Calculated properties

Task: estimate the PBEsol result for the (110) surface of rock-salt BaTe (Fm-3m) (12.3 Å film).
Answer: E<sub>surf</sub> 0.57 J/m²

Task: estimate the PBEsol result for the (100) facet of orthorhombic ordered Ta<sub>0.5</sub>Nb<sub>0.5</sub>N (Imm2) (8.7 Å thick layer).
Answer: E<sub>surf</sub> 3.57 J/m²

Q: What does PBE give for the (110) facet of tetragonal ZnF<sub>2</sub> (13.3 Å thick layer) (remark: doubtful: it includes the strain energy of another functional's geometry)?
A: The E<sub>surf</sub> is 0.35 J/m².

Task: estimate the PET-OMat-S+D3(BJ) (machine-learned potential) result for the (10-10) surface of wurtzite CdTe (P63mc) (7.9 Å film).
Answer: E<sub>surf</sub> 0.32 J/m²

Task: estimate the LDA result for the (001) facet of orthorhombic Na<sub>4</sub>ZnCdS<sub>4</sub> (I222) (21.8 Å thick layer) (remark: doubtful: it includes the strain energy of another functional's geometry).
Answer: E<sub>surf</sub> 0.39 J/m²

Q: What does SevenNet-l3i5 (machine-learned potential) give for the (001) facet of orthorhombic MoPt<sub>2</sub> (Immm) (12.5 Å thick layer)?
A: The E<sub>surf</sub> is 2.04 J/m².

Q: What does PBE give for the (100) facet of monoclinic ordered In<sub>2</sub>S<sub>2.5</sub>Se<sub>0.5</sub> (C2) (14.6 Å thick layer)?
A: The E<sub>surf</sub> is 0.33 J/m².

Task: estimate the PET-OMat-S (machine-learned potential) result for the (11-20) surface of AuInTe2 (P3m1) (6.9 Å film).
Answer: E<sub>surf</sub> 0.15 J/m²

Task: estimate the PET-MAD-S 1.6 (machine-learned potential) result for the (101) facet of tetragonal Th<sub>2</sub>Ag (I4/mcm) (4.5 Å thick layer).
Answer: E<sub>surf</sub> 1.23 J/m²

Task: estimate the LDA result for the (11-20) facet of rhombohedral ordered GaP<sub>0.6</sub>As<sub>0.4</sub> (R3m) (3.9 Å thick layer) (remark: doubtful: it includes the strain energy of another functional's geometry).
Answer: E<sub>surf</sub> 0.72 J/m²

Task: estimate the r2SCAN result for the (001) facet of rock-salt LaAs (Fm-3m) (15.3 Å thick layer).
Answer: E<sub>surf</sub> 0.63 J/m²

Q: What does vdW-DF-C09 give for the (10-11) facet of rhombohedral AuCu<sub>4</sub> (R-3m) (4.6 Å thick layer) (remark: doubtful: it includes the strain energy of another functional's geometry)?
A: The E<sub>surf</sub> is 2.01 J/m².
In the lab, Cu0.8Au0.2 (alloy) shows a mean surface energy of 1.16 J/m² (1123 K).

Task: estimate the MACE-MPA-0+D3(BJ) (machine-learned potential) result for the (100) facet of orthorhombic PbSiO<sub>4</sub> (Pmn2<sub>1</sub>) (4.5 Å thick layer).
Answer: E<sub>surf</sub> 0.90 J/m²

Task: estimate the PBE result for the (010) facet of orthorhombic PtSi<sub>2</sub>C<sub>2</sub>Sn (Imm2) (6.5 Å thick layer).
Answer: E<sub>surf</sub> 1.38 J/m²

Q: What does PBE give for the (101) facet of theta-Al<sub>2</sub>Cu (7.5 Å thick layer) (remark: doubtful: it includes the strain energy of another functional's geometry)?
A: The E<sub>surf</sub> is 1.09 J/m².

Q: What does r2SCAN give for the (010) surface of TaW (P2/m) (20.4 Å film)?
A: The E<sub>surf</sub> is 3.02 J/m².

Task: estimate the PET-OMat-S (machine-learned potential) result for the (10-10) facet of wurtzite CdS (P6<sub>3</sub>mc) (14.6 Å thick layer).
Answer: E<sub>surf</sub> 0.32 J/m²

Task: estimate the MEAM (force field) result for the (10-11) facet of rhombohedral Ni<sub>2</sub>Cu<sub>3</sub> (R-3m) (4.4 Å thick layer).
Answer: E<sub>surf</sub> 1.64 J/m²

Q: What does PBE+D3(BJ)-ATM give for the (110) facet of sylvite (KCl) (15.8 Å thick layer)?
A: The E<sub>surf</sub> is 0.36 J/m².
Measurements on KCl (Fm-3m) find a mean surface energy of 0.11 J/m² (298 K).

Q: What does WC give for the (110) surface of thortveitite (Sc2Si2O7) (C2/m) (5.1 Å film) (remark: doubtful: it includes the strain energy of another functional's geometry)?
A: The E<sub>surf</sub> is 1.16 J/m².

Task: estimate the AM05 result for the (100) facet of monoclinic ZnSiO<sub>3</sub> (C2/m) (11.8 Å thick layer) (remark: doubtful: it includes the strain energy of another functional's geometry).
Answer: E<sub>surf</sub> 1.88 J/m²

Q: What does LDA give for the (100) surface of BaCdAsF (P4/nmm) (8.8 Å film) (remark: doubtful: it includes the strain energy of another functional's geometry)?
A: The E<sub>surf</sub> is 0.72 J/m².

Task: estimate the PBE result for the (110) surface of VNiP (F-43m) (3.8 Å film) (remark: doubtful: it includes the strain energy of another functional's geometry).
Answer: E<sub>surf</sub> 1.56 J/m²

Task: estimate the PBEsol result for the (0001) facet of rhombohedral Sb (18.4 Å thick layer).
Answer: E<sub>surf</sub> 0.29 J/m²